{"formula": "Mn2InW3Se8", "sg": "Cm", "xc": "hybrid DFT (HSE06)", "calculated least direct gap [eV]": 1.05}
{"formula": "AgCuGa₂Se₄", "sg": "I4̄, no. 82", "xc": "DFT (r2SCAN)", "bulk modulus [GPa]": 64}
{"formula": "Sr₂P₂Se₆", "sg": "P2₁/c, no. 14", "xc": "DFT (r2SCAN)", "shear modulus [GPa]": 15, "Young's modulus [GPa]": 38}
{"formula": "Gd2GaSbO7", "sg": "Imma", "case": "compare: mixture", "xc": "DFT (LDA)", "volume in LDA [Å³ per atom]": 11.91, "formation energy in LDA [eV per atom]": -2.865, "largest moment on an atom in LDA [μB]": 6.75}
{"formula": "CaTh₄Bi₅", "sg": "Immm, no. 71", "case": "(010) surface plane", "xc": "DFT (r2SCAN)", "work function [eV]": 3.20}
{"formula": "ordered Mg₀.₄Cd₀.₆Te₀.₂S₀.₈", "sg": "I4̄m2, no. 119", "xc": "r2SCAN+rVV10", "energy of formation [eV per atom]": -1.05}
{"formula": "defect chalcopyrite HgIn₂Te₄", "xc": "r2SCAN+rVV10", "shear modulus [GPa]": 15, "Young's modulus [GPa]": 38}
{"formula": "MgTiF₆ (magnesium hexafluorotitanate)", "sg": "R3̄, no. 148", "xc": "G0W0 with the Bethe-Salpeter equation (from r2SCAN)", "calculated optical gap by G0W0 and the Bethe-Salpeter equation [eV]": 5.73, "energy of the lowest direct exciton by G0W0 and the Bethe-Salpeter equation [eV]": 5.75, "calculated binding energy of the exciton that the optical gap counts [eV]": 3.67}
{"formula": "Rh₃In₂S₂ shandite", "xc": "DFT (r2SCAN)", "density [g/cm³]": 8.01, "energy above competing phases [meV/atom]": -41, "states at Fermi level [per eV per atom]": 0.46}
{"formula": "Ca₃MgSe₄", "sg": "Cmmm, no. 65", "xc": "hybrid DFT (HSE06)", "calculated least direct gap [eV]": 3.15}
{"formula": "YPt₈P₂", "sg": "C2/m, no. 12", "xc": "DFT (r2SCAN)", "phonon-limited resistivity at 300 K along the best direction in r2SCAN [μΩ cm]": 26.85}
{"formula": "Al₂S₃ (aluminium sulfide)", "sg": "R3̄c, no. 167", "xc": "hybrid DFT (HSE06)", "calculated least direct gap [eV]": 3.70, "measured": "Al2S3 (α, P61): band gap 4.1 eV (300 K)"}